compound & symmetry & system & theory & remark & net spin moment of the cell [μB] & largest spin moment on one atom [μB] \\
\hline
Sr4CaO5 & I4/m & sodium atom occupying a calcium lattice site, substitution level 1/4 & TM & doubtful: the moment doesn't fit the electron count, so bands are partly filled on this k-mesh & 0.550 & 0.039 \\
K2Li2SSe & P4mm & neutral lithium monovacancy, 24-atom supercell & DFT (LDA) & - & 0.951 & 0.102 \\